Calculations on LiAuO2 in C2/m, No. 12 with r2SCAN+rVV10 yield a lowest optical vibration at Γ of -91 cm⁻¹ and a highest vibration at Γ, with the longitudinal shift of 674 cm⁻¹.